Computed values

formula & case & method & remark & result \\
\hline
thermal ALD of Rh on Rh(100) from [RhCl(PF3)2]2, then CH3OH & doses: 10 Pa for 2 s then 100 Pa for 10 s, with 5 s purges & a mean-field microkinetic model on rev-vdW-DF2 (worse than guessing on published processes) & this model missed its lab check; self-limited growth & net Rh gain per ALD cycle at a substrate temperature of 200 °C 7.0 atoms/nm² \\
amorphous In-Zn-O with In:Zn = 5:1 & O atom (bonded to 4 In; 2.93 Å from the defect) at an O vacancy holding one H (charge +1; as H on metal; the missing O was bonded to 3 In; nearest metals In at 2.1 Å, In at 2.3 Å, In at 2.4 Å, Zn at 3.1 Å and In at 3.8 Å) & r²SCAN & such values missed their lab check; a learned potential made the glass & ¹⁷O quadrupolar coupling constant C_Q 3.38 MHz; quadrupolar asymmetry parameter η$_{Q}$ 0.70 \\